a collision-limit estimate on ωB97M-V//PBE0-D3(BJ) gives the gas-phase reaction SeHMe → SeH + Me (remark: not checked against measurements) a log10 of the upper limit to the high-pressure-limit rate constant (s⁻¹) at 200 °C of -11.9, a log10 of the upper limit to the high-pressure-limit rate constant (s⁻¹) at 300 °C of -6.8 and a log10 of the upper limit to the high-pressure-limit rate constant (s⁻¹) at 400 °C of -3.3.
a collision-limit estimate on PBE0-D3(BJ) predicts that the gas-phase reaction SnMe3 → SnMe2 + Me (remark: not checked against measurements) has a log10 of the upper limit to the high-pressure-limit rate constant (s⁻¹) at 200 °C of -1.0, a log10 of the upper limit to the high-pressure-limit rate constant (s⁻¹) at 300 °C of 2.3 and a log10 of the upper limit to the high-pressure-limit rate constant (s⁻¹) at 400 °C of 4.6.
a collision-limit estimate on CCSD(T)//PBE0-D3(BJ) gives the gas-phase reaction Ru(dmbd)(CO)3 → Ru(CO)3 + dmbd (dmbd: 2,3-dimethylbutadiene) (remark: not checked against measurements) a log10 of the upper limit to the high-pressure-limit rate constant (s⁻¹) at 200 °C of -11.5, a log10 of the upper limit to the high-pressure-limit rate constant (s⁻¹) at 300 °C of -5.9 and a log10 of the upper limit to the high-pressure-limit rate constant (s⁻¹) at 400 °C of -2.0.
a collision-limit estimate on CCSD(T)//PBE0-D3(BJ) gives the gas-phase reaction As(vinyl)Cl2 → AsCl2 + vinyl (remark: not checked against measurements) a log10 of the upper limit to the high-pressure-limit rate constant (s⁻¹) at 200 °C of -13.3, a log10 of the upper limit to the high-pressure-limit rate constant (s⁻¹) at 300 °C of -7.7 and a log10 of the upper limit to the high-pressure-limit rate constant (s⁻¹) at 400 °C of -3.7.
a collision-limit estimate on r²SCAN-D4//PBE0-D3(BJ) predicts that the gas-phase reaction GeBr → Ge + Br (remark: not checked against measurements) has a log10 of the upper limit to the high-pressure-limit rate constant (s⁻¹) at 200 °C of -23.9, a log10 of the upper limit to the high-pressure-limit rate constant (s⁻¹) at 300 °C of -17.2 and a log10 of the upper limit to the high-pressure-limit rate constant (s⁻¹) at 400 °C of -12.5.
a collision-limit estimate on ωB97M-V//PBE0-D3(BJ) predicts that the gas-phase reaction HfF(NMe2)3 → HfF(NMe2)2 + NMe2 (remark: not checked against measurements) has a log10 of the upper limit to the high-pressure-limit rate constant (s⁻¹) at 200 °C of -23.3, a log10 of the upper limit to the high-pressure-limit rate constant (s⁻¹) at 300 °C of -15.8 and a log10 of the upper limit to the high-pressure-limit rate constant (s⁻¹) at 400 °C of -10.5.
a collision-limit estimate on PBE0-D3(BJ) gives the gas-phase reaction Ti(MeCp)Br3 → Ti(MeCp)Br2 + Br (remark: not checked against measurements) a log10 of the upper limit to the high-pressure-limit rate constant (s⁻¹) at 200 °C of -13.7, a log10 of the upper limit to the high-pressure-limit rate constant (s⁻¹) at 300 °C of -8.3 and a log10 of the upper limit to the high-pressure-limit rate constant (s⁻¹) at 400 °C of -4.4.
a collision-limit estimate on PBE0-D3(BJ) predicts that the gas-phase reaction [Zn(SiMe3)2]2 → 2 Zn(SiMe3)2 (remark: not checked against measurements; the dimer is a loose pair) has a log10 of the upper limit to the high-pressure-limit rate constant (s⁻¹) at 200 °C of 12.4.